HSE predicts that Se on O's site in monoclinic HfO2 (space group P21/c) (threefold O site, neutral, Se relaxed off the site) has a d(Se–O) for the nearest O atom among the neighbours of Se and of its original site of 2.65 Å, a stretching constant k(Se–O) for the nearest O among atoms neighboring Se or its starting site of 4.5 eV/Å², a d(Se–O) for the 2nd closest O neighboring Se or its starting site of 2.74 Å, a Se–O bond-stretching force constant k (2nd closest O among the neighbours of Se and of its original site) of 4.1 eV/Å², an interatomic distance from Se to its 3rd nearest O among the neighbours of Se and of its original site of 2.88 Å and a radial force constant for the 3rd shortest Se–O contact (counting O atoms neighbouring Se or its unrelaxed site) of 2.9 eV/Å².